Computed values

## gaseous SiMe3(CH2tBu), name: trimethyl(neopentyl)silane
binary-encounter-Bethe (BEB) theory on Hartree-Fock orbitals with an ωB97M-V threshold results
remark: not checked against measurements
σ_ion (total, electron impact, 70 eV): 25.0 Å²
σ_ion (total, electron impact, 100 eV): 24.3 Å²
σ_ion (total, electron impact, 200 eV): 19.1 Å²
σ_ion (total, electron impact, 500 eV): 11.0 Å²
σ_ion (total, electron impact, 1000 eV): 6.66 Å²

## gaseous CrOF, name: fluorooxochromium
binary-encounter-Bethe (BEB) theory on Hartree-Fock orbitals with an ωB97M-V threshold results
remark: not checked against measurements; its ionization threshold is unsure; Hartree-Fock's electronic state may differ from DFT's
σ_ion (total, electron impact, 70 eV): 4.88 Å²
σ_ion (total, electron impact, 100 eV): 5.21 Å²
σ_ion (total, electron impact, 200 eV): 4.81 Å²
σ_ion (total, electron impact, 500 eV): 3.22 Å²
σ_ion (total, electron impact, 1000 eV): 2.07 Å²

## gaseous GaCl2(dmae), name: dichloro(2-dimethylaminoethoxo)gallium
binary-encounter-Bethe (BEB) theory on Hartree-Fock orbitals with an ωB97M-V threshold results
remark: not checked against measurements
σ_ion (total, electron impact, 70 eV): 21.3 Å²
σ_ion (total, electron impact, 100 eV): 21.1 Å²
σ_ion (total, electron impact, 200 eV): 17.2 Å²
σ_ion (total, electron impact, 500 eV): 10.4 Å²
σ_ion (total, electron impact, 1000 eV): 6.42 Å²

## gaseous InMe3(SMe2), name: (dimethyl sulfide)trimethylindium
binary-encounter-Bethe (BEB) theory on Hartree-Fock orbitals with an ωB97M-V threshold results
remark: not checked against measurements
σ_ion (total, electron impact, 70 eV): 22.9 Å²
σ_ion (total, electron impact, 100 eV): 22.2 Å²
σ_ion (total, electron impact, 200 eV): 17.5 Å²
σ_ion (total, electron impact, 500 eV): 10.3 Å²
σ_ion (total, electron impact, 1000 eV): 6.25 Å²

## gaseous OsOCl3, name: trichlorooxoosmium
binary-encounter-Bethe (BEB) theory on Hartree-Fock orbitals with an ωB97M-V threshold results
remark: not checked against measurements; Hartree-Fock's electronic state may differ from DFT's
σ_ion (total, electron impact, 70 eV): 13.8 Å²
σ_ion (total, electron impact, 100 eV): 13.6 Å²
σ_ion (total, electron impact, 200 eV): 11.1 Å²
σ_ion (total, electron impact, 500 eV): 6.59 Å²
σ_ion (total, electron impact, 1000 eV): 4.02 Å²

## gaseous IrS3, name: iridium trisulfide
binary-encounter-Bethe (BEB) theory on Hartree-Fock orbitals with an ωB97M-V threshold results
remark: not checked against measurements; its ionization threshold is unsure; Hartree-Fock's electronic state may differ from DFT's; spin-contaminated
σ_ion (total, electron impact, 70 eV): 14.9 Å²
σ_ion (total, electron impact, 100 eV): 14.2 Å²
σ_ion (total, electron impact, 200 eV): 11.0 Å²
σ_ion (total, electron impact, 500 eV): 6.36 Å²
σ_ion (total, electron impact, 1000 eV): 3.83 Å²

## gaseous ScH(OMe)2, name: hydridodimethoxoscandium
binary-encounter-Bethe (BEB) theory on Hartree-Fock orbitals with an ωB97M-V threshold results
remark: not checked against measurements; Hartree-Fock's electronic state may differ from DFT's
σ_ion (total, electron impact, 70 eV): 12.4 Å²
σ_ion (total, electron impact, 100 eV): 12.3 Å²
σ_ion (total, electron impact, 200 eV): 10.1 Å²
σ_ion (total, electron impact, 500 eV): 6.10 Å²
σ_ion (total, electron impact, 1000 eV): 3.74 Å²

## gaseous SnH2Br, name: bromodihydridotin
binary-encounter-Bethe (BEB) theory on Hartree-Fock orbitals with an ωB97M-V threshold results
remark: not checked against measurements
σ_ion (total, electron impact, 70 eV): 8.96 Å²
σ_ion (total, electron impact, 100 eV): 8.20 Å²
σ_ion (total, electron impact, 200 eV): 5.95 Å²
σ_ion (total, electron impact, 500 eV): 3.26 Å²
σ_ion (total, electron impact, 1000 eV): 1.92 Å²

## gaseous GaMe2(nPr), name: dimethyl(propyl)gallium
binary-encounter-Bethe (BEB) theory on Hartree-Fock orbitals with an ωB97M-V threshold results
remark: not checked against measurements
σ_ion (total, electron impact, 70 eV): 17.3 Å²
σ_ion (total, electron impact, 100 eV): 16.8 Å²
σ_ion (total, electron impact, 200 eV): 13.4 Å²
σ_ion (total, electron impact, 500 eV): 7.99 Å²
σ_ion (total, electron impact, 1000 eV): 4.91 Å²

## gaseous RuOBr2, name: dibromooxoruthenium
binary-encounter-Bethe (BEB) theory on Hartree-Fock orbitals with an ωB97M-V threshold results
remark: not checked against measurements; Hartree-Fock's electronic state may differ from DFT's; a ground state's spin is unsure
σ_ion (total, electron impact, 70 eV): 12.7 Å²
σ_ion (total, electron impact, 100 eV): 12.3 Å²
σ_ion (total, electron impact, 200 eV): 9.82 Å²
σ_ion (total, electron impact, 500 eV): 5.81 Å²
σ_ion (total, electron impact, 1000 eV): 3.54 Å²

## gaseous TeCl(SMe), name: chloro(methanethiolato)tellurium
binary-encounter-Bethe (BEB) theory on Hartree-Fock orbitals with an ωB97M-V threshold results
remark: not checked against measurements
σ_ion (total, electron impact, 70 eV): 14.5 Å²
σ_ion (total, electron impact, 100 eV): 13.5 Å²
σ_ion (total, electron impact, 200 eV): 10.2 Å²
σ_ion (total, electron impact, 500 eV): 5.71 Å²
σ_ion (total, electron impact, 1000 eV): 3.39 Å²

## gaseous Zn(OAc), name: (acetato)zinc
binary-encounter-Bethe (BEB) theory on Hartree-Fock orbitals with an ωB97M-V threshold results
remark: not checked against measurements
σ_ion (total, electron impact, 70 eV): 9.38 Å²
σ_ion (total, electron impact, 100 eV): 9.54 Å²
σ_ion (total, electron impact, 200 eV): 8.23 Å²
σ_ion (total, electron impact, 500 eV): 5.31 Å²
σ_ion (total, electron impact, 1000 eV): 3.39 Å²

## gaseous MgH(OiPr), name: hydrido(isopropoxo)magnesium
binary-encounter-Bethe (BEB) theory on Hartree-Fock orbitals with an ωB97M-V threshold results
remark: not checked against measurements
σ_ion (total, electron impact, 70 eV): 13.2 Å²
σ_ion (total, electron impact, 100 eV): 12.8 Å²
σ_ion (total, electron impact, 200 eV): 10.1 Å²
σ_ion (total, electron impact, 500 eV): 5.86 Å²
σ_ion (total, electron impact, 1000 eV): 3.54 Å²

## gaseous GeMe2I2, name: diiododimethylgermane
binary-encounter-Bethe (BEB) theory on Hartree-Fock orbitals with an ωB97M-V threshold results
remark: not checked against measurements
σ_ion (total, electron impact, 70 eV): 19.1 Å²
σ_ion (total, electron impact, 100 eV): 17.7 Å²
σ_ion (total, electron impact, 200 eV): 13.1 Å²
σ_ion (total, electron impact, 500 eV): 7.31 Å²
σ_ion (total, electron impact, 1000 eV): 4.34 Å²

## gaseous BiCl2, name: bismuth dichloride
binary-encounter-Bethe (BEB) theory on Hartree-Fock orbitals with an ωB97M-V threshold results
remark: not checked against measurements
σ_ion (total, electron impact, 70 eV): 10.8 Å²
σ_ion (total, electron impact, 100 eV): 10.1 Å²
σ_ion (total, electron impact, 200 eV): 7.58 Å²
σ_ion (total, electron impact, 500 eV): 4.24 Å²
σ_ion (total, electron impact, 1000 eV): 2.52 Å²

## gaseous PO, name: phosphorus monoxide
binary-encounter-Bethe (BEB) theory on Hartree-Fock orbitals with an ωB97M-V threshold results
remark: not checked against measurements
σ_ion (total, electron impact, 70 eV): 4.49 Å²
σ_ion (total, electron impact, 100 eV): 4.40 Å²
σ_ion (total, electron impact, 200 eV): 3.54 Å²
σ_ion (total, electron impact, 500 eV): 2.10 Å²
σ_ion (total, electron impact, 1000 eV): 1.28 Å²